DFT results

Rh<sub>3</sub>Ta<sub>2</sub>Y<sub>2</sub> (space group No. 166) by MACE-MPA-0 (machine-learned potential) (remark: without LO-TO splitting) -> highest-frequency Γ mode without LO–TO splitting 173 cm^-1
FeGaY (space group No. 129) by MACE-MPA-0 (machine-learned potential) (remark: without LO-TO splitting) -> highest-frequency Γ mode without LO–TO splitting 220 cm^-1
Ge2N2O (space group Imm2), +1% biaxial strain in the (100) plane by DFT (PBEsol) (remark: without LO-TO splitting) -> highest-frequency Γ mode without LO–TO splitting 872 cm^-1
GeRuSi (space group Pnma) by PET-OMat-S (machine-learned potential) (remark: without LO-TO splitting) -> highest-frequency Γ mode without LO–TO splitting 397 cm^-1